First-principles data

Crystal  Space group  System  Theory  Remark  Result
ordered TaWGe$_{0.5}$Si$_{3.5}$  Cm  point defect As$_\text{Si}$ (site 5 of 7), 14.3% As  rSCAN  -  near-Fermi-level density of states (DOS, window half-width ≈ 0.4 eV) 0.247 states/eV per atom
Fe$_6$Ge$_5$SiZr  P$\bar{6}$m2  -  PBEsol  -  cell volume per atom 12.9 Å³ per atom
orthorhombic NiGe  Pnma  (010) surface, 5.1 Å film  PBE  doubtful: it includes the strain energy of another functional's geometry  surface formation energy 1.44 J/m²
LiF  Fm-3m  (001) surface, 17.6 Å film  LDA  -  average distance from each atom to its closest neighbor 1.944 Å; separation of the film's two opposite outermost atomic planes 15.66 Å; shortest interatomic distance d$_{min}$ 1.917 Å
ClNOs$_2$P$_2$  Pc  (010) surface, 16.8 Å film  PET-OMAD-S (machine-learned potential)  -  surface formation energy 0.42 J/m²
AuPdSn$_2$  -  (11$\bar{2}$0)-oriented film, about 8 Å thick, with Ag for the outermost Sn  PBEsol  -  E$_{vac}$ − E$_F$ 4.87 eV
PtSiZr  Pnma  (001) surface, 11.3 Å film  LDA  -  calculated energy gap 0.00 eV
CdCuHf$_2$O$_6$  R3  -  PBE  doubtful: a missing or small moment may come from starting with too little spin, or none  net spin moment 0.00 μB/atom